Calculated properties

| Crystal | Case | Functional | Remark | ¹⁷O QCC (C_Q) [MHz] |
|---|---|---|---|---|
| melt-quenched amorphous InGaZnO4 (quench rate 270 K/ps) | O atom (bonded to 2 Ga and 2 Zn at 1.90 to 2.26 Å), defect-free, melt-quenched sample 3 | HSE06 on r2SCAN geometries | such values missed their lab check; a learned potential made the glass | 4.50 |